crystal, symmetry, functional, Fe magnetic moment [μB]
Pd₄Ni₃Fe, C2/m, DFT (r2SCAN), 3.42